## barium iron tantalate in P4/mmm
PBE results
remark: not the ground state
volume: 13.7 Å^3/atom

## ScGe in Cmcm
PBEsol results
remark: doubtful: it includes the strain energy of another functional's geometry
formation energy from the elements: -0.90 eV/atom

## SiGeP2O in P21
PBE results
calculated electronic band gap: 1.34 eV

## TlAg3Se2 in C2/m, (001) plane strained biaxially by -1.6%
WC results
remark: doubtful
hole conductivity effective mass (directional harmonic mean): 0.241 m_e

## diamond (carbon), (111) plane strained biaxially by +1.5%, remaining dimensions unchanged
PBE results
energy difference ΔE with respect to the unstrained lattice: 9.346 meV atom⁻¹
average in-plane stress (σ_xx + σ_yy)/2 (tensile > 0): 17.34 GPa

## Pd2Co3 in R-3m, (001) plane strained biaxially by -0.8%
LDA results
magnetization M: 1.16 μB per atom

## MnCoS in F-43m, under 6 GPa pressure
RPBE results
density of states within about 0.2 eV of the Fermi energy: 0.608 states/eV per atom
mean Fermi speed: 2.532 10⁵ m/s
spin polarization around the Fermi energy: 99.95 %
largest single-site spin moment (m_max): 3.236 μB

## TiSnS4, atomically thin sheet
PBE results
ionisation energy: 6.39 eV

## GaAl2N3 in Cmc21
PBEsol results
volume: 10.8 Å^3/atom

## WPF in P-6m2
LDA results
volume: 14.1 Å^3/atom

## SrCaHf2O6 in Fm-3m
r2SCAN results
volume: 13.8 Å^3/atom

## MoSn4S10 in P-3m1
PBE results
density of states within about 0.4 eV of the Fermi energy: 0.221 states/eV per atom

## Sn2SiGe3 in P3m1
PET-OMAD-S (machine-learned potential) results
incompressibility: 55 GPa

## SbIn2As3 in P-6m2
LDA results
remark: doubtful: it includes the strain energy of another functional's geometry
formation energy from the elements: 0.07 eV/atom

## SnHfSi2O8 in Pmmm
PBE results
calculated smallest valence-to-conduction band gap at the same k-point: 1.710 eV

## K4Cl3Br in R-3m
HSE06 results
calculated electronic band gap: 5.91 eV